{"formula": "RuSi", "sg": "Fm-3m, #225", "xc": "r²SCAN", "crystallographic density Dx [g/cm3]": 7.476, "average distance from each atom to its closest neighbor [Å]": 2.430, "length of lattice vector a [Å]": 4.860, "smallest separation between any ruthenium atom and another atom [Å]": 2.430, "experimental value": "RuSi (cubic): density = 8.246 g/cm³"}
{"formula": "Fe3CrV4", "sg": "P4/mmm, #123", "xc": "rMS-RPBEl", "remark": "doubtful: it includes the strain energy of another functional's geometry", "formation energy [eV/atom]": -0.13}